Computed values

With r2SCAN+D3(BJ)-ATM, we obtain for C₁₄H₁₄N₄O₆ (P1̄) a calculated E_gap of 2.24 eV.
With evGW0@PBEsol, we obtain for Mg₂SnO₄ (Cmc2₁) a calculated E_gap of 4.85 eV.
With M08-HX, we obtain for ScInTe₃ (Cmc2₁) (-4.5% uniaxial strain along [100]) a calculated E_gap of 3.30 eV.
With SCAN, we obtain for CsKS (Pnma) a calculated E_gap of 3.02 eV.
Calculations on AgSe (I4/m) (+2.4% uniaxial strain along [001]) with hybrid DFT (HSE06) yield a calculated E_gap of 0.00 eV.
Calculations on Ca₃PbSe₄ (P4/mmm) with hybrid DFT (HSE06) yield a calculated E_gap of 1.69 eV.
Calculations on KLiZnS₂ (I4̄m2) with hybrid DFT (HSE06) yield a calculated E_gap of 3.63 eV.
Calculations on RuSe₄ (C2/m) (+1.5% biaxial strain in the (001) plane) with hybrid DFT (HSE06) yield a calculated E_gap of 0.00 eV.
With HSEsol, we obtain for InGa₅Te₃Se₃ (Cm) (at 0.5 GPa) a calculated E_gap of 1.52 eV.
Calculations on YRu3Si2 (P6/mmm) with DFT-PBEsol yield a calculated E_gap of 0.00 eV.
With TM, we obtain for Sc₃S₄ (C2/m) a calculated E_gap of 0.00 eV.
With MS-B86bl, we obtain for MAX-phase Zr₂InN a calculated E_gap of 0.00 eV.